Calculated properties

- Cd5S3Se2 (space group Cm), (010) surface, 8.5 Å film: vdW-DF-cx ionization potential (IP) 5.85 eV
- 4H-SiC (10-10), 10.7 Å film with H-terminated surfaces: HSE06@PBE ionization potential (IP) 5.61 eV
- Pd₃P₂S₈ (space group P-3m1), free-standing 2D crystal, 1-layer slab: DFT (LDA) ionization potential (IP) 6.43 eV
- zinc blende GaAs (110) (space group F-43m), thickness t = 12.2 Å: HSE06@PBE ionization potential (IP) 5.27 eV [measured: ionisation energy 5.5 eV (zinc blende, single crystal, (110) face, cleaved in UHV)]
- LiYS2 (space group R-3m), (11-20) surface, 3.9 Å film: HSE06@PBE ionization potential (IP) 6.34 eV
- ordered Sn₀.₇₅Si₀.₂₅ (11-20) (space group P3m1), 6.6 Å film with H-terminated surfaces: DFT-PBE ionization potential (IP) 5.08 eV
- PbSnS₂ (10-10) (space group R-3m), thickness t = 7.1 Å: DFT (LDA) ionization potential (IP) 5.17 eV
- beta-Si3N4 (space group P63/m), (0001) surface, 7.3 Å film: DFT-PBEsol ionization potential (IP) 5.83 eV
- alpha-quartz GeO₂ (0001) (space group P3₂21), thickness t = 9.6 Å: MS2 ionization potential (IP) 8.48 eV
- ordered Ge₀.₄Si₀.₆ (100) (space group C2/m), 9.8 Å film with H-terminated surfaces: DFT-HSE06 ionization potential (IP) 4.92 eV
- In2Ga2AlAs5 (space group Cm), (010) surface, 6.2 Å film: SCAN ionization potential (IP) 5.25 eV
- Tl₂SnCl₆ (111) (space group Fm-3m), thickness t = 17.8 Å: RPBE ionization potential (IP) 7.27 eV
- ordered PtSe₀.₂₅S₁.₇₅ (space group P3m1), free-standing 2D crystal, 2L: revTPSS (remark: doubtful) ionization potential (IP) 5.82 eV
- clinopyroxene MgGeO₃ (001), thickness t = 10.3 Å: DFT-PBE ionization potential (IP) 6.63 eV
- NiClI (space group R3m), sheet, 1 layer: PBE+D3(BJ) (remark: doubtful) ionization potential (IP) 4.88 eV
- BiSb₃Se₂Te₄ (space group Cm), free-standing 2D crystal, 3L: DFT-HSE06 (remark: doubtful) ionization potential (IP) 4.88 eV
- orthorhombic ZnSiN₂ (010), thickness t = 6.2 Å: DFT (LDA) ionization potential (IP) 6.26 eV
- ordered Sr₀.₅Ca₀.₅TiO₃ (100) (space group I-42m), thickness t = 8.1 Å: DFT-PBEsol ionization potential (IP) 6.21 eV
- Sb₃GaSe₄Te₂ (space group Cm), free-standing 2D crystal, 1-layer slab: rev-vdW-DF2 (remark: doubtful) ionization potential (IP) 5.06 eV
- dreyerite (BiVO₄), (110) face, thickness t = 7.7 Å: HSEsol ionization potential (IP) 8.38 eV
- c-BN (110), thickness t = 15.3 Å: HSE06@PBE ionization potential (IP) 7.58 eV
- ordered InTe₀.₅Se₀.₅ (space group R3m), free-standing 2D crystal, 2L: HSE06@PBE (remark: doubtful) ionization potential (IP) 5.36 eV
- Sb₂Te₃, neutral tellurium vacancy (3-fold site) in a sheet, 45-atom simulation cell, biaxially strained in-plane by -2%: PW91 ionization potential (IP) 4.56 eV
- MoSSe (space group P3m1), free-standing 2D crystal, 2L: rev-vdW-DF2 ionization potential (IP) 6.00 eV